1. BaAu2GaGe (space group No. 119), -2.25% biaxial strain parallel to (110), zero out-of-plane strain: DFT (PBEsol) density of states within about 0.2 eV of the Fermi level 0.448 states/eV per atom, energy relative to the unstrained cell 12.00 meV/atom, mean in-plane stress, positive in tension -4.034 GPa
2. SrAg2Zn2 (space group No. 139): LDA+U+SOC density of states within about 0.2 eV of the Fermi level 0.447 states/eV per atom
3. Sr3Ga2SnSi (space group No. 44), +0.75% [001]/[100] shear strain: r2SCAN meta-GGA density of states within about 0.2 eV of the Fermi level 0.277 states/eV per atom, energy relative to the unstrained cell 0.159 meV/atom, shear stress 0.233 GPa
4. ZrNi6Al (space group No. 123): DFT-LDA density of states within about 0.2 eV of the Fermi level 0.711 states/eV per atom
5. W2GeSi3 (space group No. 38): MS-PBEl density of states within about 0.2 eV of the Fermi level 0.104 states/eV per atom
6. TiTaPd2Si2 (space group Amm2), on the lattice of TiTaNi2Si2: r2SCAN+rVV10 density of states within about 0.2 eV of the Fermi level 0.547 states/eV per atom
7. TaTiSi2 (space group No. 31): HSE06 hybrid DFT density of states within about 0.2 eV of the Fermi level 0.377 states/eV per atom
8. Co5Pd (space group No. 164): r2SCAN meta-GGA density of states within about 0.2 eV of the Fermi level 0.764 states/eV per atom, spin polarisation near the Fermi level -63.64 %, largest spin moment on one atom 2.013 μB
9. MgCuPd2 (space group No. 123), cell parameters taken from MgPtPd2: rSCAN density of states within about 0.2 eV of the Fermi level 0.388 states/eV per atom, mean Fermi velocity 6.967 10⁵ m/s
10. MgSc2HfN4 (space group No. 10), uniaxial strain ∥ [100]: +3%, transverse dimensions constant: DFT (PBEsol) density of states within about 0.2 eV of the Fermi level 0.040 states/eV per atom, energy relative to the unstrained cell 12.45 meV/atom, uniaxial stress, positive in tension 11.69 GPa
11. RbCO3 (space group R-3c), on the lattice of CsCO3: HSE06 hybrid DFT (remark: doubtful: the average over energy may be far from the value at the Fermi level itself, and can even change the other way) density of states within about 0.2 eV of the Fermi level 1.103 states/eV per atom
12. Mg4IrCu (space group No. 97), at a pressure of 5 GPa: vdW-DF-cx density of states within about 0.2 eV of the Fermi level 0.218 states/eV per atom
13. Au2Sn (space group No. 139): HSE06 hybrid DFT density of states within about 0.2 eV of the Fermi level 0.232 states/eV per atom
14. LaRhP (space group No. 109), uniaxial strain ε = -1.6% along [110]: HSE06 hybrid DFT density of states within about 0.2 eV of the Fermi level 0.387 states/eV per atom, energy relative to the unstrained cell 1.984 meV/atom, uniaxial stress, positive in tension -2.050 GPa
15. TiTa2Nb3 (space group No. 123), uniaxial strain ∥ [110]: +3%, transverse dimensions constant: r2SCAN meta-GGA density of states within about 0.2 eV of the Fermi level 1.665 states/eV per atom, energy relative to the unstrained cell 9.714 meV/atom, uniaxial stress, positive in tension 5.821 GPa
16. NbP4 (space group C2/c), on the lattice of MoP4: r2SCAN meta-GGA density of states within about 0.2 eV of the Fermi level 0.390 states/eV per atom
17. Zr4AsC2S (space group No. 187), cell parameters taken from Zr4AsN2S: HSEsol density of states within about 0.2 eV of the Fermi level 0.327 states/eV per atom
18. Y2N (space group No. 166): r2SCAN meta-GGA density of states within about 0.2 eV of the Fermi level 0.651 states/eV per atom, mean Fermi velocity 3.467 10⁵ m/s
19. Ti5Ag (space group No. 65): HSE06 hybrid DFT density of states within about 0.2 eV of the Fermi level 0.812 states/eV per atom
20. RuWO5 (space group No. 38): SCAN density of states within about 0.2 eV of the Fermi level 0.239 states/eV per atom
21. TiO (space group P-62m): DFT-LDA density of states within about 0.2 eV of the Fermi level 0.147 states/eV per atom
22. CaLaCu2As2 (space group No. 164): DFT (PBEsol) (remark: doubtful: the average over energy may be far from the value at the Fermi level itself, and can even change the other way) density of states within about 0.2 eV of the Fermi level 0.327 states/eV per atom
23. La3In2Ga (space group No. 164), uniaxial strain ∥ [11-20]: +1.5%, transverse dimensions constant: DFT-LDA density of states within about 0.2 eV of the Fermi level 0.681 states/eV per atom
24. GeSc2STe3 (space group No. 160), biaxial ε_∥ = +0.5%, (0001) plane: OFR2 density of states within about 0.2 eV of the Fermi level 0.259 states/eV per atom